DFT results

Calculations on PtHfSr2O6 (C2/m, #12) (+1.5% biaxial strain in the (001) plane) with SevenNet-l3i5 (machine-learned potential) yield an E_strained − E_unstrained of 4.230 meV atom⁻¹ and a mean in-plane stress (negative in compression) of 3.397 GPa. Calculations on BeCd3S4 (P-43m) (+1% biaxial strain in the (001) plane, other dimensions held) with MACE-MPA-0+D3(BJ) (machine-learned potential) yield an E_strained − E_unstrained of 1.798 meV atom⁻¹ and a mean in-plane stress (negative in compression) of 1.297 GPa. Calculations on Cd3GeI8 (R-3m, #166) (+1% biaxial strain in the (0001) plane) with rVV10 yield an E_strained − E_unstrained of 1.033 meV atom⁻¹ and a mean in-plane stress (negative in compression) of 0.444 GPa. Calculations on In3Ru (P4_2/mnm, #136) (+1.2% shear strain between [001] and [110]) with PET-MAD-S 1.6 (machine-learned potential) yield an E_strained − E_unstrained of 0.762 meV atom⁻¹ and a τ of 0.879 GPa.